- GaZnAu₂Hg (space group P3m1): DFT-PBEsol bulk modulus 94 GPa
- Ga₂PtRh₃ (space group P2/m): MACE-MPA-0 (machine-learned potential) bulk modulus 206 GPa
- Ga₂Co₃V (space group P4/mmm): SOGGA bulk modulus 221 GPa
- FeTi₂B₆ (space group R3̄m): PET-OMat-S (machine-learned potential) bulk modulus 240 GPa